Calculated properties

Compound  Space group  System  Theory  Result
Ge2 Mn2 Y1  I4/mmm  -  r2SCAN  average linear thermal expansion coefficient at 1000 K 13.8 ppm/K
layered Li2MnO3  C2/m  -  r2SCAN+U and HSE06  optical permittivity ε_opt 4.78; ionic dielectric constant 11.3; refraction index 2.19; birefringence Δn 0.420; reflectance R (hν < E_g) 0.139; electronic polarizability 6.57 Å³ per formula unit
Cd1 Ge1 Li2 O4  Pmn21  electron carriers  HSE06 with spin–orbit coupling  maximum power factor divided by relaxation time at 300 K 2.6 ×10¹⁰ W/(m K² s); maximum power factor divided by relaxation time at 600 K 7.1 ×10¹⁰ W/(m K² s); maximum power factor divided by relaxation time at 900 K 13 ×10¹⁰ W/(m K² s)
Al1 As2 Na1 Rb2  Ibam  -  r2SCAN+rVV10  Al a-axis RMS displacement at 298 K 0.104 Å; rms displacement of Al along the b axis at 298 K 0.109 Å; √⟨u_c²⟩ of Al at 298 K 0.099 Å; As a-axis RMS displacement at 298 K 0.108 Å; rms displacement of As along the b axis at 298 K 0.118 Å; √⟨u_c²⟩ of As at 298 K 0.100 Å
Ag6 O4 Sr1  Pnna  -  r2SCAN  highest longitudinal-optic (LO) polar mode frequency 531 cm^-1
YOCl  R-3m  -  r2SCAN+rVV10  computed bandgap 4.74 eV
Cu1 O2 Pd1  Pmna  600 K  r2SCAN  median free path ℓ of the phonons that carry heat 69 nm; median speed of heat-carrying phonons 3.1 km s⁻¹; median lifetime of the phonons responsible for heat conduction 21 ps
swedenborgite NaBe4SbO7  -  electron carriers  r2SCAN with spin–orbit coupling  thermoelectric power at 300 K and a carrier density of 1e+18 cm⁻³ -448 μV K⁻¹; thermoelectric power at 300 K and a carrier density of 1e+19 cm⁻³ -258 μV K⁻¹; thermoelectric power at 300 K and a carrier density of 1e+20 cm⁻³ -119 μV K⁻¹; thermoelectric power at 300 K and a carrier density of 1e+21 cm⁻³ -34 μV K⁻¹